compound; symmetry; case; functional; remark; result
Nb8Au; I4/mmm; -2% biaxial strain in the (001) plane; GFN1-xTB (tight binding); -; "energy relative to the unstrained cell 4.035 meV/atom; mean in-plane stress, positive in tension -1.817 GPa"
Ag3TaSSe3; R3m; +1% biaxial strain in the (11-20) plane; PET-OMat-S (machine-learned potential); -; "energy relative to the unstrained cell 0.704 meV/atom; mean in-plane stress, positive in tension 0.366 GPa"
CdAgNaSeS; P3m1; [1-100] axis strained uniaxially by +3%; CHGNet 0.3.0 (machine-learned potential); -; "energy relative to the unstrained cell 0.418 meV/atom; uniaxial stress, positive in tension 0.277 GPa"
CuC2N3; Cmcm; +2% uniaxial strain along [001]; MACE-MPA-0+D3(BJ) (machine-learned potential); doubtful: it relaxed to a cell whose proportions differ from the given one's by over 8%; "energy relative to the unstrained cell 1.692 meV/atom; uniaxial stress, positive in tension 2.402 GPa"
Mg3BN3; P4/mmm; -0.75% (100) biaxial strain; PET-MAD-S 1.6 (machine-learned potential); -; "energy relative to the unstrained cell 1.203 meV/atom; mean in-plane stress, positive in tension -2.440 GPa"
NbMnFe; Imma; -1% uniaxial strain along [100]; PET-OMat-S (machine-learned potential); -; "energy relative to the unstrained cell 0.551 meV/atom; uniaxial stress, positive in tension -1.411 GPa"
KLaSn2O6; P4/mmm; +2.4% uniaxial strain along [100], other dimensions held; GGA-PBEsol; -; "energy relative to the unstrained cell 6.121 meV/atom; uniaxial stress, positive in tension 6.249 GPa"
InCuBr4; C2/m; -1.2% (100) biaxial strain; PET-MAD-S 1.6+D3(BJ) (machine-learned potential); -; "energy relative to the unstrained cell 1.801 meV/atom; mean in-plane stress, positive in tension -0.921 GPa"
V3Mg2O8; C2/m; -3% (001) biaxial strain; MACE-MPA-0 (machine-learned potential); -; "energy relative to the unstrained cell 3.891 meV/atom; mean in-plane stress, positive in tension -2.652 GPa"
GeH3Cl; Cmc2_1; (001) biaxial strain, ε∥ = +2%, ε⊥ = 0; rVV10; -; "energy relative to the unstrained cell 0.818 meV/atom; mean in-plane stress, positive in tension 0.394 GPa"
Ni2CoFe; Pmm2; under +2.25% shear between [001] and [100]; MACE-MPA-0 (machine-learned potential); -; "energy relative to the unstrained cell 2.312 meV/atom; shear stress 2.937 GPa"
W2B3; Imm2; -0.5% biaxial strain in the (100) plane; SevenNet-0 (machine-learned potential); -; "energy relative to the unstrained cell 0.491 meV/atom; mean in-plane stress, positive in tension -1.598 GPa"